Calculated properties

1. the reaction Ru(CH2CHCHCH2)* + O* → Ru(CH2CHCHCH)* + OH* on Ru(10-11): harmonic transition-state theory on optB88-vdW//rev-vdW-DF2 (remark: the same calculation in rev-vdW-DF2 missed its lab check on barriers) common logarithm of the rate constant of the forward reaction in s⁻¹ per site, at 200 °C and unit coverages -1.0, common logarithm of the rate constant of the forward reaction in s⁻¹ per site, at 300 °C and unit coverages 1.5, common logarithm of the rate constant of the forward reaction in s⁻¹ per site, at 400 °C and unit coverages 3.2, log10(k_rev/s⁻¹) at 300 °C, per site at unit coverages 4.4